First-principles data

DFT (PBEsol) run on amorphous SiO2 slab bearing 4.1 OH per square nanometer of surface, band of the antisymmetric Si-O stretch of O bonded to two Si (mixed with the Si-O stretch of OH bonded to Si; bend of OH bonded to Si; the lower in wavenumber of 2 such; 2 modes per cell) at the reacting site after the step O-H* + O-Si(nPr)Cl2* → (O)2Si(nPr)Cl* + HCl (earlier: Si(nPr)Cl3 binds at O-H and loses Cl as HCl), lateral cell size 1.5 nm² (remark: not checked against measurements; one small patch, and a learned potential made the glass; the product may have lower forms; rough, from few k-points) finished: infrared intensity (per cell, summed over both in-plane directions) = 440 km/mol
r2SCAN+rVV10 run on pristine Si(001)(2×1), band of the twist of SiH2 bonded to Cl and Si (one mode per cell) at the reacting site after the step SiH3Cl(g) → SiH2Cl* + H* (at the two atoms of one dimer (bare Si and bare Si)), lateral cell size 2.4 nm² (remark: not checked against measurements; the product may have lower forms) finished: infrared intensity (per cell, field normal to the surface) = 0.8 km/mol
rev-vdW-DF2 run on otherwise hydrogen-covered germanium (110) face, band of the Ge-H stretch of GeH bonded to three Ge (one mode per cell) beside the reacting site before the step SiH3CH3(g) → SiH2CH3* + H* (at two bonded surface atoms (bare Ge and bare Ge)), lateral cell size 1.4 nm² (remark: not checked against measurements) finished: infrared intensity (per cell, field normal to the surface) = 15 km/mol
DFT (PBEsol) run on (0001)-oriented β-Si3N4 with 6.0 NH2 and 6.0 NH surface species per nm², band of the torsion of NH2 bonded to N (mixed with the skeletal bend at Mo bonded to four F and two N; one mode per cell) at the reacting site after the step N-MoF5* + N2H4 → N-MoF4(NHNH2)* + HF (earlier: MoF6 binds at N-H and loses F as HF; one surface proton had also moved), lateral cell size 1.5 nm² (remark: not checked against measurements; the product may have lower forms; less sure, as it couples to atoms that were held; rough, from few k-points) finished: infrared intensity (per cell, summed over both in-plane directions) = 16 km/mol
DFT (PBEsol) run on uncovered GaN(10-10), band of the antisymmetric deformation of CH3 bonded to N (mixed with the umbrella of CH3 bonded to N; the lower in wavenumber of 2 such; 2 modes per cell) at the reacting site after the step SiMe3(NMe2) → SiMe3* + NMe2*, lateral cell size 1.0 nm² (remark: not checked against measurements; the product may have lower forms) finished: infrared intensity (per cell, field normal to the surface) = 3.9 km/mol
r2SCAN+rVV10 run on Ru(0001), with a quarter layer of O in hcp hollows (2×2), band of the antisymmetric deformation of CH3 bonded to N (the lower in wavenumber of 2 such; one mode per cell) at the reacting site after the step Ti(NMe2)4 → Ti(NMe2)3* + NMe2*, lateral cell size 1.0 nm² (remark: not checked against measurements; the product may have lower forms) finished: infrared intensity (per cell, field normal to the surface) = 0.0 km/mol
r2SCAN+rVV10 run on Ir(111) with no preadsorbed species, band of the antisymmetric C-H stretch of CH3 bonded to N (the highest in wavenumber of 3 such; one mode per cell) at the reacting site after the step Hf(NMe2)4 → Hf(NMe2)3* + NMe2*, lateral cell size 1.0 nm² (remark: not checked against measurements; the product may have lower forms) finished: infrared intensity (per cell, field normal to the surface) = 0.4 km/mol
DFT (PBEsol) run on hydroxylated (-111) surface of monoclinic HfO2 with 2.3 terminal OH/nm² and 2.3 bridging OH/nm², band of the bend of OH bonded to two Hf (the higher in wavenumber of 2 such; 2 modes per cell) at the reacting site before the step O-H* + MoOCl4 → O-MoOCl3* + HCl, lateral cell size 1.3 nm² (remark: not checked against measurements; other bonds also changed, which the equation doesn't show; rough, from few k-points) finished: infrared intensity (per cell, summed over both in-plane directions) = 220 km/mol
DFT (PBEsol) run on amorphous InGaZnO4 slab bearing 6.9 OH per square nanometer of surface, band of the bend of OH bonded to In and Zn (the lower in wavenumber of 2 such; one mode per cell) at the reacting site before the step O-H* + AlMe3 → O-AlMe2* + CH4, lateral cell size 1.2 nm² (remark: not checked against measurements; one small patch, and a learned potential made the glass; less sure, as it couples to atoms that were held; rough, from few k-points) finished: infrared intensity (per cell, summed over both in-plane directions) = 60 km/mol
r2SCAN+rVV10 run on W(110) with no preadsorbed species, band of the skeletal bend at CH bonded to two C and two W (mixed with the skeletal bend at C bonded to two C, N and two W; one mode per cell) at the reacting site after the step aniline → NHPh* + H* (aniline dissociates at a bond to H), lateral cell size 1.1 nm² (remark: not checked against measurements; the product may have lower forms) finished: infrared intensity (per cell, field normal to the surface) = 0.0 km/mol